| crystal | symmetry | system | theory | remark | result | experimental value |
|---|---|---|---|---|---|---|
| scheelite SrWO4 | I4_1/a, #88 | uniaxially strained by -0.75% along [110] | SOGGA | - | mean electronic dielectric constant ε∞ 3.581; zero-frequency electronic refractive index (directional average) 1.892 | unstrained SrWO4 (scheelite, I41/a): refractive index 1.8897 (single crystal, at 632.8 nm, in the basal plane, minimum deviation prism) |
| ordered PbSe1.5S0.5 | Pm, #6 | - | DFT (PBEsol) | doubtful | mean electronic dielectric constant ε∞ 14.25; zero-frequency electronic refractive index (directional average) 3.775 | - |
| Ba2 Ga1 O6 Ta1 | Fm-3m, #225 | - | DFT-LDA | - | mean electronic dielectric constant ε∞ 4.887; zero-frequency electronic refractive index (directional average) 2.211; extraordinary minus ordinary refractive index 0.000; minimum optical phonon frequency ω_min at the Γ point (imaginary modes negative) 137.2 cm⁻¹ | - |
| ordered K2RbAu2Br0.5Cl0.5 | I-4m2, #119 | - | DFT (PBEsol) | doubtful | mean electronic dielectric constant ε∞ 5.163; zero-frequency electronic refractive index (directional average) 2.272 | - |
| Ag2ZnSiSe3S | P1 | - | DFT (PBEsol) | doubtful | mean electronic dielectric constant ε∞ 8.226; zero-frequency electronic refractive index (directional average) 2.868 | - |
| K4Ba4As3P | P-43m | - | DFT (r2SCAN) | - | mean electronic dielectric constant ε∞ 5.527; zero-frequency electronic refractive index (directional average) 2.351; extraordinary minus ordinary refractive index 0.000 | - |
| ordered Cs0.5K0.25Rb0.25AuSe | Imm2, #44 | +2% strain along [100], no Poisson relaxation | DFT (PBEsol) | - | mean electronic dielectric constant ε∞ 4.786; zero-frequency electronic refractive index (directional average) 2.188 | - |
| ZnGa2Se2S2 | C2 | - | DFT (PBEsol) | - | mean electronic dielectric constant ε∞ 7.214; zero-frequency electronic refractive index (directional average) 2.686 | - |
| Al5 As1 N1 P3 | Imm2, #44 | - | DFT (PBEsol) | doubtful | mean electronic dielectric constant ε∞ 8.907; average κL at 300 K 18.83 W/(m·K); lattice thermal conductivity (κxx + κyy + κzz)/3 at 300 K with one isotope per element 18.83 W/(m·K); zero-frequency electronic refractive index (directional average) 2.984 | - |
| Al2 Mg1 S4 | P-42m, #111 | - | r2SCAN+D3(BJ)-ATM | - | mean electronic dielectric constant ε∞ 4.225; zero-frequency electronic refractive index (directional average) 2.056; extraordinary minus ordinary refractive index -0.068 | - |
| Ba4SeS5 | Cm | - | DFT (r2SCAN) | - | mean electronic dielectric constant ε∞ 5.520; zero-frequency electronic refractive index (directional average) 2.349 | - |
| Ag2 I4 Se1 | I4/m, #87 | - | EV93 | - | mean electronic dielectric constant ε∞ 6.273; zero-frequency electronic refractive index (directional average) 2.505 | - |
| S1 Sc2 Se3 Zn1 | P1, #1 | - | DFT (PBEsol) | - | mean electronic dielectric constant ε∞ 6.449; zero-frequency electronic refractive index (directional average) 2.539 | - |
| Al2 Ca1 Te4 | P4/nbm, #125 | (001)-plane biaxial strain: -1% | r2SCAN+D4 | - | mean electronic dielectric constant ε∞ 7.079; zero-frequency electronic refractive index (directional average) 2.660 | - |
| Hf1 O6 Sn1 Zn2 | P2_1/c, #14 | - | DFT (PBEsol) | - | mean electronic dielectric constant ε∞ 4.997; zero-frequency electronic refractive index (directional average) 2.235 | - |
| Al1 Cu1 Se2 | P4_2/m, #84 | - | DFT (r2SCAN) | - | mean electronic dielectric constant ε∞ 4.784; zero-frequency electronic refractive index (directional average) 2.187; extraordinary minus ordinary refractive index 0.149 | Al1 Cu1 Se2 (I-42d): electronic permittivity 6.3 (298 K, from refractive index squared); Al1 Cu1 Se2 (chalcopyrite, I-42d): refractive index 2.6 |